First-principles data

Q: What does rev-vdW-DF2 give for solid CoGa2(C5H10O2)2(tBu)4 (C5H10O2 has SMILES CC(C)(C[O-])C[O-]) (molecular crystal, space group P-1, 3 formula units per primitive cell, an ordered model of a disordered crystal)?
A: The average length of the Co–O bonds is 1.927 angstrom, the average length of the Ga–O bonds is 1.984 angstrom, the average length of the Ga–C bonds is 2.006 angstrom, the shortest intermolecular hydrogen–hydrogen contact distance is 2.18 angstrom, the intermolecular d_min(C···H) is 2.79 angstrom and the shortest intermolecular carbon–carbon contact distance is 3.58 angstrom.